Task: estimate the PBEsol result for Rh8InGaAl6 in I4/mmm.
Answer: enthalpy of formation -0.93 eV atom⁻¹

Task: estimate the HSE06 result for GaNi2Hf2 in P4/mbm (remark: doubtful: it includes the strain energy of another functional's geometry).
Answer: enthalpy of formation -0.58 eV atom⁻¹

Task: estimate the r²SCAN+D4 result for Ba5Zn3Cd3 in P-6m2 (remark: doubtful: it includes the strain energy of another functional's geometry).
Answer: enthalpy of formation -0.23 eV atom⁻¹

Task: estimate the LDA result for Sr2SbNO3 in Cmcm (remark: doubtful: it includes the strain energy of another functional's geometry).
Answer: enthalpy of formation -2.18 eV atom⁻¹

Task: estimate the HSE06 result for Ni2PtFe in I-4m2 (remark: doubtful: it includes the strain energy of another functional's geometry).
Answer: enthalpy of formation -0.37 eV atom⁻¹

Task: estimate the HSE06 result for PdIr2Y3 in Cmmm.
Answer: enthalpy of formation -0.98 eV atom⁻¹

Task: estimate the r²SCAN+D3(BJ) result for N2SI2 in P21/c.
Answer: enthalpy of formation 0.47 eV atom⁻¹

Q: What does WC give for Mo2W3Ta2 in C2/m (remark: doubtful: it includes the strain energy of another functional's geometry)?
A: The enthalpy of formation is -0.11 eV atom⁻¹.

Q: What does PET-OMat-S (machine-learned potential) give for Rb5Cl4I in I4/mmm?
A: The enthalpy of formation is -1.97 eV atom⁻¹.

Q: What does SCAN give for Pt3Ni2Sc in Cmmm (remark: doubtful: it includes the strain energy of another functional's geometry)?
A: The enthalpy of formation is -0.63 eV atom⁻¹.

Q: What does r²SCAN+D3(BJ) give for an atomically thin sheet of ordered WS1.5Te0.5 in P2/m (1L)?
A: The enthalpy of formation is -0.65 eV atom⁻¹.

Task: estimate the r2SCAN result for GaScSi2O7 in C2.
Answer: enthalpy of formation -3.02 eV atom⁻¹